Compound  Space group  System  expt.  Theory  Remark  Bulk modulus K [GPa]
GaAs  I4mm, #107  at 1.5 GPa  GaAs (zincblende, F-43m) at ambient pressure: bulk modulus 75.5 GPa (300 K)  rVV10  -  64
Nb2S5  I4/mmm  -  -  GFN1-xTB (tight binding)  -  53
ordered SnTe0.5S0.5  P4/mmm, #123  on the lattice of Pb2TeS  -  DFT (PBE)  -  32
Ag2AuSn  Pmmn, #59  -  -  PET-OMat-S (machine-learned potential)  -  77
PtFeCo  I4mm, #107  -  -  MACE-MPA-0 (machine-learned potential)  doubtful: it relaxed to a cell whose proportions differ from the given one's by over 8%  197
PbNbO3  Pm-3m, #221  -  -  DFT (PBE)  -  179
In2BSbAs2  Imm2  -  -  PET-OMat-S (machine-learned potential)  -  57
ScMg3  Pm-3m  on the lattice of ScIn3  -  AM05  -  49
CuAgCl2  P4/mmm, #123  -  -  DFT (PBEsol)  -  64
ordered In0.5Ga0.5P0.5Sb0.5  R3m, #160  -  -  PET-OMat-S (machine-learned potential)  -  50
GeSi3C  R3m  -  -  GFN1-xTB (tight binding)  -  96
CdCu3SnSiO8  R3m  -  -  MACE-MPA-0 (machine-learned potential)  -  119